Simulation summary

Calculations on ThSiO4 (space group P21/c) with r²SCAN yield a smallest cell that fits Si(001) within 2% of 237 Å² and a strain at the best simple match to Si(001) of 10.3 %.
Calculations on OsSi2 (space group Cmce) with r²SCAN yield a smallest cell that fits Si(001) within 2% of 133 Å² and a strain at the best simple match to Si(001) of 6.4 %.
With r²SCAN, we obtain for HfMnGe (space group P-62m) a smallest cell that fits Si(001) within 2% of 178 Å² and a strain at the best simple match to Si(001) of 2.1 %.
With r²SCAN, we obtain for orthorhombic FeSi2 a smallest cell that fits Si(001) within 2% of 59 Å² and a strain at the best simple match to Si(001) of 0.7 %.